Simulation summary

## CuMnZr₄ in P4/mcc, No. 124
DFT-r2SCAN results
E_form: -0.05 eV atom⁻¹

## P-31m BaSb2O6(10-11) on R-3c LaAlO3(11-20)
r²SCAN+rVV10 with HSE06 band edges results
VBO (BaSb₂O₆ − LaAlO₃): -0.792 eV
CBO (BaSb₂O₆ − LaAlO₃): -1.17 eV

## MoTe₂ monolayer supported on TiN(100)
r²SCAN+rVV10 results
unrelaxed separation energy per unit area: 0.812 J m-2
vertical separation dz at the interface: 3.04 Å
work function Φ of the contact: 2.86 eV
vacuum-level shift ΔE_vac upon sheet adsorption: 1.02 eV

## B1 TbTe(100)/cubic TiN(100), coincidence cell 2
r²SCAN+rVV10 results
work of separation per unit area: 0.610 J m-2
shortest interatomic distance across the interface: 2.70 Å
contact potential difference Φ(TbTe) − Φ(TiN): 0.605 eV

## B-type O₃Sc₂ in C2/m, No. 12
a fit to the RPA's screening (on r²SCAN's bands) results
inverse screening length μ: 1.47 Å⁻¹

## rutile-type RuO₂(100)/tetragonal TeO₂(101)
r²SCAN+rVV10 results
remark: this method failed a lab check: work of separation
work of separation per unit area: 0.822 J m-2

## AlN–AlₓGa₁₋ₓN (x = 0.1875) heterointerface, pseudomorphic on AlN(0001)
HSE06 + SOC results
CBO (Al₀.₁₈₇₅Ga₀.₈₁₂₅N − AlN): -1.21 eV
calculated energy gap of AlN: 5.64 eV
calculated energy gap of Al₀.₁₈₇₅Ga₀.₈₁₂₅N: 3.69 eV

## Pbca PdSe2(001) on Fd-3m Ge(110), fit 2
r²SCAN+rVV10 with HSE06 band edges results
VBO (PdSe₂ − Ge): -0.136 eV

## cubic RbAu(100)/tetragonal Ga₂Te₅(121), coincidence cell 2
r²SCAN+rVV10 results
work of separation per unit area: 0.938 J m-2
shortest interatomic distance across the interface: 2.45 Å

## P63/mmc BN(0001) on P-3m1 CaCd2As2(0001)
r²SCAN+rVV10 results
work of separation per unit area: 0.412 J m-2
shortest interatomic distance across the interface: 3.04 Å
dipole potential step across the interface: -0.808 eV

## I-42m Cu2CdSnS4(001) on Fm-3m CdF2(110)
r²SCAN+rVV10 results
work of separation per unit area: 0.634 J m-2
shortest interatomic distance across the interface: 2.12 Å
dipole potential step across the interface: 0.129 eV

## rhombohedral IrF₃(101̄4)/cubic InP(110) heterointerface
r²SCAN+rVV10 with HSE06 band edges results
VBO (IrF₃ − InP): -0.471 eV
CBO (IrF₃ − InP): 1.38 eV